At the r²SCAN+rVV10 level, VSn<sub>2</sub>PtS<sub>8</sub> (#164) shows a volume of 20.8 Å3/atom. According to rev-vdW-DF2, SnIBr2 (C2/m) (-3% biaxial strain in the (001) plane) has a volume of 40.2 Å3/atom.